Computed values

CoGa$_{2}$Se$_{4}$ [No. 121] (at the lattice parameters of MnGa$_{2}$Se$_{4}$) was studied in LDA, where its net magnetization equals 0.00 μB per atom.